Computed values

1. reaction PtF6(g) + 5/2 SiH4(g) → PtSi(s) + 3/2 SiF4(g) + 5 H2(g): ωB97M(2) with measured sublimation enthalpies and rev-vdW-DF2's formation energy of the solid (remark: the same calculation in ωB97M-V missed its lab check) reaction enthalpy at 298 K -20.26 eV
2. reduced-density amorphous SiO2, one Ne atom, at one cell's bottleneck, centred 2.95 Å from the nearest atom of the undisturbed glass, closest contact Ne to O 2.96 Å: r2SCAN+rVV10 (remark: the glass is a bond-switching model; the top is approximate, as no saddle converged) length of the hop over the barrier 2.0 Å, largest net move of an atom of the glass in the hop over the barrier 0.0 Å, barrier of that single hop from its shallower side (at coarser settings) 0.00 eV, barrier of that single hop from its deeper side (at coarser settings) 0.02 eV
3. monoclinic zirconia (P2_1/c), interstitial fluorine atom, net spin 1 μB at charge 0 and 0 μB at charge -1, in a metastable form at charge 0: r2SCAN (remark: from an extrapolated curve; such barriers missed their lab check, and real ones can be far lower) Marcus capture barrier (electron capture at charge 0) 0.94 eV
4. unimolecular decomposition of SI2(g) to SI(g) and I(g): PBE0-D3(BJ)//ωB97X-D3(BJ) (remark: not checked against measurements) bond dissociation energy at 0 K 1.61 eV
5. electron-attachment-induced dissociation of gaseous SnCl2(thf) into Cl and a loose complex of fragments with overall formula SnCl(thf)⁻, thf: tetrahydrofuran: B2GP-PLYP-D3(BJ)//ωB97X-D3(BJ) (remark: not checked against measurements) thermochemical threshold energy at 0 K 3.21 eV
6. CCHCC(a) → CHC(a) + C2(a) on the cobalt (0001) surface: r2SCAN+rVV10//rev-vdW-DF2 (remark: the same calculation in rev-vdW-DF2 missed its lab check; its magnetic state may differ from rev-vdW-DF2's) activation barrier from the adsorbed reactant 1.17 eV
7. Pd4Ca4Si3 (C2/c), r2SCAN structure, axes b < c < a: r2SCAN+SOC mean Fermi velocity 4.11 ×10⁵ m/s
8. electron-impact fragmentation of MoFCl5 gas into the cation MoCl5⁺ and the atomic anion F⁻: ωB97M-V//ωB97X-D3(BJ) (remark: not checked against measurements) thermochemical threshold energy at 0 K 8.64 eV
9. fivefold-coordinated site on the α-AlF3 (01-12) surface, reaction AlCl* + F* + HCl(g) → AlCl2* + HF(g) at a top Al atom (originally bonded to 5 F), 1.92 nm² cell: ωB97M-V//r2SCAN+rVV10 (remark: not checked against measurements; a state may be metastable) reaction energy of the ligand's uptake 0.47 eV
10. gas-phase dissociation c-C5F10⁻ → C5F9⁻ (SMILES F[C]1C(F)(F)C(F)(F)C(F)(F)C1(F)F) + F, parent molecule: decafluorocyclopentane: ωB97M-V//ωB97X-D3(BJ) (remark: not checked against measurements) dissociation energy at 0 K 2.34 eV
11. transition state of the gas-phase reaction Hf(CH3O)(MeCp)2(CH3) + SiH3NHSiH3 → Hf(N(SiH3)2)(MeCp)2(CH3) + CH3OH, singlet path; second reactant: a molecular model of an imide bridge; surface modeled: silicon nitride: ωB97X-D3(BJ) Hf-O distance (breaking bond) 2.27 Å, Hf-O Mayer bond order (breaking bond) 0.55, H-N distance (breaking bond) 1.29 Å, H-N Mayer bond order (breaking bond) 0.37, Hf-N distance (forming bond) 2.40 Å, Hf-N Mayer bond order (forming bond) 0.48
12. amorphous In-Zn mixed oxide with a molar In-to-Zn ratio of 1:2, Zn atom (bonded to 4 O; 3.92 Å from the defect) at interstitial H (charge -1; as H on metal; nearest metals Zn at 1.7 Å, Zn at 1.8 Å, In at 2.1 Å, Zn at 3.1 Å and Zn at 3.7 Å): HSE06 on r2SCAN geometries (remark: such values missed their lab check; a learned potential made the glass; usually not the lowest form at this charge) quadrupole coupling C_Q of ⁶⁷Zn -11.9 MHz
13. a-InGaZnO4 at a low density of 5.53 g/cm³, O atom (bonded to 1 In and 2 Zn at 1.96 to 2.06 Å), defect-free, quenched sample 6: LAK on r2SCAN geometries (remark: such values missed their lab check; a learned potential made the glass) quadrupole coupling C_Q of ¹⁷O 3.89 MHz
14. an interstitial O2 molecule in amorphous In-Zn oxide (In:Zn = 1:1), at a site beside a void where it rests at charge 0 as a triplet O2 molecule, with O bonded to In at 2.60 Å, and O bonded to Zn at 2.29 Å, Zn at 2.40 Å, Fermi level at the conduction band minimum, against O2 gas: HSE06 (remark: a learned potential made the glass; not checked against measurements, and a related check on crystals missed; without dispersion; one site in one model) formation energy (charge 0) 1.95 eV, formation energy (charge -2) 1.03 eV
15. Ti vacancy in a stack of monoclinic HfO2(001) between Ti3AlC(001) electrodes, 4.1 Å inside the electrode from interface 1, at a site bonded to 4 Al + 2 C, 7.5×10¹³ per cm²: PBEsol (remark: one site in one model; not checked against measurements) formation energy at the electrode's Fermi level (against hcp Ti) 3.57 eV
16. gas-phase dissociation GaCl2(OMe)⁺ → GaCl2 + OCH3⁺ (rearranged): ωB97M-V//ωB97X-D3(BJ) (remark: not checked against measurements) dissociation energy at 0 K 0.74 eV
17. (Ba, F) co-doped rutile TiO2 with 1 Ba replacing Ti and 2 F replacing O in 8 formula units, lowest arrangement found, stress-free, space group Imm2, the ideal rutile cell's axes a ≤ b, single domain at 0 K and fixed strain: PBEsol (remark: the same calculation in r2SCAN+rVV10 missed its lab check; the rutile cell is partly reconstructed; undoped rutile TiO2 comes out much too soft) permittivity between fields of ±1 MV/cm (along b) 33.9, polarization induced by 1 MV/cm (along b, in the stiffer sense) 2.90 μC/cm², energy density stored at 1 MV/cm (along b, in the stiffer sense) 1.44 J/cm³, polarization induced by 1 MV/cm (along b, in the softer sense) 2.94 μC/cm², energy density stored at 1 MV/cm (along b, in the softer sense) 1.46 J/cm³
18. tetragonal (P42/nmc) ZrO2 co-doped with 6.25 at.% La and 3.12 at.% W (cation basis), stress-free, one quasi-random Zr29La2WO64 cell: r2SCAN+rVV10 (remark: not checked against measurements) mean optical permittivity 5.09
19. clean Ge(001)-(2×1) surface, reaction SiH4(g) → SiH3* + H* (dissociative adsorption; SiH3 goes to the Sn atom and H to the Ge atom) at the two atoms of one dimer (bare Ge and bare Sn), 2.56 nm² cell: r2SCAN+rVV10 zero-point correction to the adsorption energy before reaction 0.03 eV
20. Pca2_1 Hf0.5Zr0.5O2 (011) slab in vacuum (8 cation layers), polar axis c, Hf and Zr in alternate planes, at +3% biaxial strain, bare, faces named by its polarization as cut: r2SCAN+rVV10 (remark: not checked against measurements) in-plane stress along the cell's 5.41 Å edge (of the equally strained bulk crystal, positive if tensile) 10.19 GPa, in-plane stress perpendicular to the cell's 5.41 Å edge (of the equally strained bulk crystal, positive if tensile) 9.14 GPa, in-plane shear stress magnitude along the cell's 5.41 Å edge (of the equally strained bulk crystal) 0.06 GPa
21. the gas-phase dissociative electron attachment e⁻ + GaMe2I → GaMe2 + I⁻: ωB97M-V//ωB97X-D3(BJ) (remark: not checked against measurements) thermochemical threshold energy at 0 K 0.43 eV
22. the reaction CH2NH* → CH2N* + H* on Si-terminated hexagonal MoSi2(10-11): rev-vdW-DF2 N-H distance in the transition state (breaking bond) 1.56 Å, magnitude of the transition state's imaginary frequency (rigid slab) 1330 cm-1, net Bader charge on the adsorbate in the transition state -1.08 e, zero-point correction to the forward barrier -0.25 eV
23. SiO2 on the (0001) and (000-1) surfaces of 4H-SiC, Si atom (bonded to 3 O at 1.62 to 1.64 Å and 1 C at 1.87 Å; 3.2 Å from the defect's centre; 1.2 Å into the amorphous SiO2 from the interface at the C face (000-1) of 4H-SiC) at interstitial H (charge 0; spin moment 1 μB; 0.3 Å into the amorphous SiO2 from the interface at the C face (000-1) of 4H-SiC) in a stack: PBEsol ΔSCF on HSE06 geometries (remark: atoms' shifts narrowly missed their lab check; one small model of the interface; the frozen core made Si's shifts 12% too large in test molecules; includes this model's interface dipole) initial-state part of the Si 2p shift (relative to the mean line inside the 4H-SiC without the defect) 0.86 eV, final-state (screening) part of the Si 2p shift (relative to the mean line inside the 4H-SiC without the defect) 0.89 eV
24. wurtzite AlN (P63mc), Si on Al's site next to a vacancy of Al, charge -1, C1 symmetry, local vibrational mode: the only one, mainly a stretch of N-Si: r2SCAN share of the mode's kinetic energy (on an N 1.68 Å from the defect's Si) 0.68, share of the mode's kinetic energy (on the defect's Si) 0.22, angle of the motion from the c axis (for the defect's Si) 68 degrees